Simulation summary

| crystal | symmetry | system | functional | remark | result |
|---|---|---|---|---|---|
| Cu<sub>2</sub>NiSn | Cmcm, #63 | -1% (001) biaxial strain | PET-OMat-S (machine-learned potential) | - | strain energy 1.549 meV/atom; mean in-plane stress (negative in compression) -1.861 GPa |
| ordered Sc<sub>0.5</sub>In<sub>0.5</sub>N | C2/m, #12 | ε<sub>biax</sub> = +2.25% in the (001) plane, all other strains zero | MACE-MPA-0 (machine-learned potential) | - | strain energy 15.26 meV/atom; mean in-plane stress (negative in compression) 8.374 GPa |
| LaLuAl<sub>2</sub>O<sub>6</sub> | I-42m, #121 | +3% (001) biaxial strain | MACE-MPA-0 (machine-learned potential) | - | strain energy 16.63 meV/atom; mean in-plane stress (negative in compression) 7.913 GPa |
| cristobalite-type BAsO4 | I-4 | +1.5% biaxial strain in the (001) plane | PET-OMat-S (machine-learned potential) | - | strain energy 1.132 meV/atom; mean in-plane stress (negative in compression) 1.010 GPa |
| Ti4CN3 | Cmmm | +1.6% uniaxial strain along [001] | GFN1-xTB (tight binding) | - | strain energy 2.246 meV/atom; stress along the uniaxial loading direction (positive for tension) 4.531 GPa |
| CrSBr | - | sheet, -1.2% uniaxial strain in its plane, at right angles to a shortest lattice vector | PET-OMat-S (machine-learned potential) | - | strain energy 1.308 meV/atom; in-plane uniaxial stress (+ tensile, − compressive) -1.271 N/m |
| ScVSi<sub>2</sub> | Pmn2<sub>1</sub>, #31 | -1% (001) biaxial strain | GGA-PBE | - | strain energy 2.809 meV/atom; mean in-plane stress (negative in compression) -2.842 GPa |
| GeSb (germanium antimonide) | Fm-3m, #225 | +3% (001) biaxial strain | RPBE+SOC | doubtful: it includes the strain energy of another functional's geometry | strain energy 7.299 meV/atom |
| SnF<sub>2</sub> (tin(II) fluoride) | P4<sub>1</sub>2<sub>1</sub>2, #92 | uniaxially strained by +1.6% along [100], zero transverse strain | HSE | doubtful: it includes the strain energy of another functional's geometry | strain energy 1.043 meV/atom |
| Na<sub>6</sub>LiAgS<sub>4</sub> | C2/m, #12 | -2% (010) biaxial strain | GGA-PBEsol | - | strain energy 3.210 meV/atom; mean in-plane stress (negative in compression) -1.088 GPa |
| CdSb (cadmium monoantimonide) | Pbca, #61 | +1% (001) biaxial strain | vdW-DF-C09 | - | strain energy 1.285 meV/atom; mean in-plane stress (negative in compression) 0.721 GPa |
| In<sub>3</sub>Al<sub>2</sub>GaSe<sub>6</sub> | - | 2D form, uniaxially strained by +1.5% along a shortest lattice vector | GGA-PBE | - | strain energy 1.202 meV/atom; in-plane uniaxial stress (+ tensile, − compressive) 0.792 N/m |
| Na3As-type trisodium antimonide | - | -0.8% (0001) biaxial strain | GGA-PBE | - | strain energy 0.693 meV/atom; mean in-plane stress (negative in compression) -0.470 GPa |
| trigonal Zr2SSeTe2 | P3m1 | +2% axial strain along [1-100] at fixed cross-section | PBE+D3(BJ) | - | strain energy 2.993 meV/atom; stress along the uniaxial loading direction (positive for tension) 1.891 GPa |
| Pb<sub>2</sub>ZrTiO<sub>6</sub> (lead zirconate titanate 50/50) | Pmm2, #25 | ε<sub>biax</sub> = +1.5% in the (010) plane, all other strains zero | GGA-PBEsol | - | strain energy 4.534 meV/atom; mean in-plane stress (negative in compression) 3.388 GPa |
| MnCo | P4/mmm | -2% biaxial strain in the (110) plane | WC | doubtful: it includes the strain energy of another functional's geometry | strain energy 14.84 meV/atom |
| ordered W<sub>0.75</sub>Mo<sub>0.25</sub>O<sub>3</sub> | P4, #75 | -1% (001) biaxial strain | GGA-PBE | - | strain energy 1.111 meV/atom; mean in-plane stress (negative in compression) -1.260 GPa |
| Y<sub>2</sub>Sc<sub>3</sub>N<sub>5</sub> | C2/m, #12 | +0.75% (001) biaxial strain | GGA-PBEsol | - | strain energy 1.719 meV/atom; mean in-plane stress (negative in compression) 3.094 GPa |
| SnCdS<sub>2</sub> | P4/mmm, #123 | +1% [100] uniaxial strain | PET-OMAD-S (machine-learned potential) | - | strain energy 0.395 meV/atom; stress along the uniaxial loading direction (positive for tension) 0.587 GPa |
| ordered PbSe<sub>0.6</sub>Te<sub>0.4</sub> | C2/m, #12 | -0.5% (001) biaxial strain | GFN1-xTB (tight binding) | - | strain energy 0.592 meV/atom; mean in-plane stress (negative in compression) -0.686 GPa |
| ordered Sn<sub>0.5</sub>Ge<sub>0.5</sub>O<sub>2</sub> | Cmmm, #65 | -3% [001] uniaxial strain | GGA-PBEsol | - | strain energy 11.18 meV/atom; stress along the uniaxial loading direction (positive for tension) -11.15 GPa |
| Pd6AlBBi | P-6 | -1.2% uniaxial strain along [0001] | PET-OMat-S (machine-learned potential) | - | strain energy 0.487 meV/atom; stress along the uniaxial loading direction (positive for tension) -0.868 GPa |
| Sb<sub>2</sub>Se<sub>3</sub> (antimony(III) selenide) | - | 2D form, uniaxially strained by +2% along a shortest lattice vector | PET-MAD-S 1.6+D3(BJ) (machine-learned potential) | - | strain energy 1.917 meV/atom; in-plane uniaxial stress (+ tensile, − compressive) 0.812 N/m |
| LiBeP | P4/nmm | +1.5% biaxial strain in the (001) plane, other dimensions held | DFT-LDA | - | strain energy 3.377 meV/atom; mean in-plane stress (negative in compression) 2.815 GPa |
| Ag8Cu7Al | P3m1 | +1.5% uniaxial strain along [11-20], other dimensions held | GGA-PBE | - | strain energy 1.183 meV/atom; stress along the uniaxial loading direction (positive for tension) 1.929 GPa |
| Sn2SiGeSe8 | - | sheet, +2.4% biaxial strain in its plane | PET-OMat-S (machine-learned potential) | - | strain energy 11.03 meV/atom; average in-plane stress (tensile positive) 1.741 N/m |
| lanarkite (Pb<sub>2</sub>SO<sub>5</sub>) | - | +1% (001) biaxial strain | GGA-PBE | - | strain energy 0.602 meV/atom; mean in-plane stress (negative in compression) 0.691 GPa |
| ordered In<sub>0.5</sub>Al<sub>0.5</sub>As | P3m1, #156 | +3.6% [0001] uniaxial strain | GGA-PBEsol | - | strain energy 11.34 meV/atom; stress along the uniaxial loading direction (positive for tension) 3.962 GPa |
| ordered ZnSe<sub>0.5</sub>Te<sub>0.5</sub> | R3m, #160 | +1.5% (0001) biaxial strain | DFT-LDA | - | strain energy 3.995 meV/atom; mean in-plane stress (negative in compression) 1.651 GPa |
| WSe3 | P-421m | +0.8% biaxial strain in the (001) plane | MACE-MPA-0+D3(BJ) (machine-learned potential) | doubtful: it relaxed to a cell whose proportions differ from the given one's by over 8% | strain energy 0.390 meV/atom; mean in-plane stress (negative in compression) 0.255 GPa |
| Pb<sub>6</sub>Sn<sub>2</sub>Se<sub>3</sub>Te<sub>5</sub> | Amm2, #38 | -1% (001) biaxial strain | PET-OMat-S (machine-learned potential) | - | strain energy 2.238 meV/atom; mean in-plane stress (negative in compression) -1.110 GPa |
| Ag<sub>2</sub>TaNbO<sub>6</sub> | R3, #146 | +3.6% (0001) biaxial strain | PET-MAD-S 1.6 (machine-learned potential) | - | strain energy 22.06 meV/atom; mean in-plane stress (negative in compression) 7.565 GPa |